DFT results

PBE+D3(BJ) gives ZrHf3Se7Te [Cm] a cell length a of 13.96 Å, a lattice constant b of 3.728 Å, a lattice parameter c of 12.97 Å, a ρ_calc of 7.271 g cm⁻³, an average nearest-neighbor distance of 2.675 Å and a β (conventional cell) of 117.8 °.
PBE gives SnSi4C5 [R3m] a cell length a of 3.193 Å and a lattice parameter c of 39.44 Å.
rev-vdW-DF2 gives aluminum substituting for silicon (AlSi) in orthorhombic SiSe2 [Ibam] (biaxial ε∥ = +1% on (100), 25% Al) a cell length a of 5.682 Å, a lattice constant b of 9.511 Å, a lattice parameter c of 5.953 Å, a mean distance between the dopant and its 4 nearest neighbours of 2.406 Å and a per-atom volume change ΔV/V0 of -4.359 %.
PBEsol gives Ti substituting for Sc in ScIn2AlO6 [R3] (1 in 4) a cell length a of 5.264 Å, a lattice parameter c of 14.11 Å, a mean distance between the dopant and its 6 nearest neighbours of 2.022 Å and a per-atom volume change ΔV/V0 of -0.050 %.
PBE+D3(BJ) gives aluminum substituting for gallium (AlGa) (next to 1 Ga and 3 S) in Ga3InSe3S [P3m1] (substituted fraction x = 1/12) a cell length a of 3.791 Å, a lattice parameter c of 15.95 Å, a mean distance between the dopant and its 4 nearest neighbours of 2.383 Å and a per-atom volume change ΔV/V0 of -0.005 %.
PBEsol predicts that phosphorus substituting for nitrogen (PN) in BC2N [P222_1] ((010)-oriented, in-plane biaxial strain of -0.8%, 1 of 8 sites doped) has a cell length a of 3.553 Å, a lattice constant b of 3.719 Å, a lattice parameter c of 3.559 Å, a mean distance between the dopant and its 4 nearest neighbours of 1.751 Å and a per-atom volume change ΔV/V0 of 2.222 %.
PBEsol predicts that rocksalt CaS has a cell length a of 5.632 Å. In the lab, it shows a = 5.697 Å.
PBE predicts that sodium substituting for lithium (NaLi) in WNbLiO6 [R3] (substituted fraction x = 1/4) has a cell length a of 5.330 Å, a lattice parameter c of 13.70 Å, a mean distance between the dopant and its 6 nearest neighbours of 2.388 Å and a per-atom volume change ΔV/V0 of 2.712 %.
PBEsol gives B2 CdGd a cell length a of 3.712 Å, a ρ_calc of 8.755 g cm⁻³, an average nearest-neighbor distance of 3.215 Å and a shortest interatomic distance of 3.215 Å. Experiment gives CdGd (Pm-3m) a = 3.748 Å (CsCl type, 298 K).
PBE predicts that titanium substituting for vanadium (Ti_V) in AlB2-type VB2 [P6/mmm] (substituted fraction x = 1/8) has a cell length a of 3.004 Å, a lattice parameter c of 3.059 Å, a mean distance between the dopant and its 12 nearest neighbours of 2.322 Å and a per-atom volume change ΔV/V0 of 1.015 %.
r2SCAN predicts that Cl substituting for S (site 2 of 3) in Sn2S3Se [Imm2] (1 in 12) has a cell length a of 7.408 Å, a lattice constant b of 7.552 Å, a lattice parameter c of 10.60 Å, a mean distance between the dopant and its 3 nearest neighbours of 2.792 Å and a per-atom volume change ΔV/V0 of 0.534 %.
PBEsol gives phosphorus substituting for sulfur (PS) (next to 2 Ag, 1 As and 1 Hg) in laffittite (HgAgAsS3) (5.56% P-doped) a cell length a of 6.629 Å, a lattice constant b of 11.24 Å, a lattice parameter c of 7.643 Å, a mean distance between the dopant and its 4 nearest neighbours of 2.406 Å and a per-atom volume change ΔV/V0 of -0.182 %.